Formula  System  Functional  Remark  Result
hydrogenated amorphous silicon carbonitride (a-SiCN:H, 21 at.% H, Si46N32C26H28 cell)  reaction Si-N + HF → Si-F + H-N of one molecule with one Si-N bond, at one 1.77 Å bond picked for a low transition state, with the attacked Si bonded to 1 H and 3 N, and the leaving N to 3 Si at angles of 113° and 116° to the bond, in the product  r2SCAN+rVV10  the glass is a bond-switching model  separation between the Si under attack and the departing N 2.96 Å; Si(attacked)–F(molecule) distance 1.62 Å; separation between the incoming molecule's F and the transferred H 2.71 Å; interatomic distance between the departing N and the migrating H 1.02 Å
hydrogenated silicon-rich silicon nitride (SRN, a-SiN:H, H atomic fraction 13%) represented by Si52N56H16  reaction Si-N + NH3 → Si-NH2 + H-N of one molecule with one Si-N bond, at one 1.78 Å bond picked for a low transition state, with the attacked Si bonded to 3 N and 1 Si, and the leaving N to 3 Si at angles of 103° and 113° to the bond, in the product  r2SCAN+rVV10  the glass is a bond-switching model  separation between the Si under attack and the departing N 2.32 Å; Si(attacked)–N(molecule) distance 1.75 Å; separation between the incoming molecule's N and the transferred H 2.14 Å; interatomic distance between the departing N and the migrating H 1.03 Å